When layered hexagonal phase of GaN containing calcium at 8.33% and hafnium at 8.33% of the cation sites, constrained to stay flat (Ga₄₀Ca₄Hf₄N₄₈ SQS supercell, one configuration, coherent with wurtzite (0001) at 0% biaxial strain) is calculated with r2SCAN+rVV10, the mean Bader charge on Ga atoms is 1.68 e, the mean Bader charge on Ca atoms is 1.40 e, the mean Bader charge on Hf atoms is 2.37 e and the mean Bader charge on N atoms is -1.71 e. We ran HSE06 ΔSCF on r2SCAN+rVV10 geometries on a Si atom (bonded to 3 H and Si, and to 2 O of the surface) of intact adsorbed Si2H6 on ZrO₂(1̄11) (monoclinic, hydroxylated, bridging OH at 4.5 nm⁻²) (at a coverage of 0.75/nm²) (remark: its lab check passed, but had no case like this; a bond of the surface opens) and found that its Si 2p3/2 binding energy (referenced to the vacuum level of the adsorbate-free surface, calibrated to one measured line) is 105.05 eV.